{"formula": "SrRu4Si2", "sg": "Cmmm, no. 65", "xc": "DFT-r2SCAN", "density [g/cm³]": 7.96, "cohesive energy [eV/atom]": 5.61, "states at Fermi level [per eV per atom]": 0.347}
{"formula": "Li2Tl2SiTe4", "sg": "Ibam, no. 72", "xc": "r2SCAN+rVV10", "density [g/cm³]": 5.80, "energy above competing phases [meV/atom]": 17, "cohesive energy [eV/atom]": 3.07}